First-principles data

Task: estimate the G0W0@r²SCAN + r²SCAN relaxation energies result for a vanadium-on-silicon substitution in α-silicon nitride (6c site, 4-fold coordinated by nitrogen, average site–N distance 1.74 Å) (remark: less sure for a partly filled d or f shell; the host's gap may be too narrow; not converged with the cell's size; not checked against measurements).
Answer: transition level ε(+1/0) measured from the VBM 1.95 eV

Task: estimate the transition-state theory on r²SCAN+rVV10 result for the reaction As-As + H2O → As-OH + H-As of one molecule with one As-As bond in amorphous phase of As2Se3 (at one 2.48 Å bond picked as typical, with the attacked As bonded to 2 Se and 1 As, and the leaving As to 2 Se and 1 As at angles of 87° and 88° to the bond) (remark: not checked against measurements; a learned potential made the glass; other bonds change too; no tunnelling or back reaction).
Answer: log10 prefactor (s⁻¹, incl. ZPE term, 900 °C) 12.4